Calculated properties

[DFT (PBEsol)] Mn2Fe3 (space group C2/m): formation enthalpy = 0.06 eV atom⁻¹
[PBEsol+D3] SrCa2N2 (space group P-3m1) (remark: doubtful: it includes the strain energy of another functional's geometry): formation enthalpy = -1.09 eV atom⁻¹